MS1 run on cubic Au (Fm-3m, #225), uniaxial strain ε = -1.2% along [110] (remark: doubtful: the k-mesh, or the interpolation on it, may be too coarse) finished: ΔE vs. the undeformed cell = 0.361 meV/atom, uniaxial stress (tension positive) = -0.951 GPa
PBEsol run on monoclinic Ag2HgGeTe2S2 (C2, #5) finished: atomic volume = 26.6 Å3/atom